DFT results

Cu2FeGeSe4 (I-42m, No. 121)
functional: DFT (r2SCAN)
field gradient Vzz (Cu): -1.00 ×10²¹ V/m²
field gradient's asymmetry (Cu): 0.06
quadrupole coupling size (Cu): 5.29 MHz
highest NQR line (Cu): 2.65 MHz
field gradient Vzz (Fe): -11.2 ×10²¹ V/m²
field gradient's asymmetry (Fe): 0.03

RbTlAl2Br8 (R-3, No. 148)
functional: r2SCAN+rVV10
field gradient Vzz (Al): -0.30 ×10²¹ V/m²
field gradient's asymmetry (Al): 0.00
quadrupole coupling size (Al): 1.05 MHz
highest NQR line (Al): 0.315 MHz

VCu4ZnAl2 (P4/mmm, No. 123)
functional: DFT (r2SCAN)
field gradient Vzz (V): -0.40 ×10²¹ V/m²
field gradient's asymmetry (V): 0.28
quadrupole coupling size (V): 0.502 MHz
highest NQR line (V): 0.107 MHz
field gradient Vzz (Cu): -1.96 ×10²¹ V/m²
field gradient's asymmetry (Cu): 0.10

K2LiCaI5 (Cmc21)
functional: r2SCAN+rVV10
field gradient Vzz (Li): 0.095 ×10²¹ V/m²
field gradient's asymmetry (Li): 0.47
quadrupole coupling size (Li): 0.092 MHz
highest NQR line (Li): 0.048 MHz
field gradient Vzz (Ca): -1.22 ×10²¹ V/m²
field gradient's asymmetry (Ca): 0.49